Computed values

At the LAK on r2SCAN geometries level, heavily yttrium-doped GaAs (F-43m, 1.4×10²¹ dopant atoms/cm³ on 6.25% of the gallium sites) (periodic array of neutral dopants, at the undoped r2SCAN lattice, no spin-orbit coupling) (remark: the same calculation in HSE06 missed its lab check) shows a calculated Eg(doped) − Eg(undoped), taken between host-like band edges of 0.195 eV.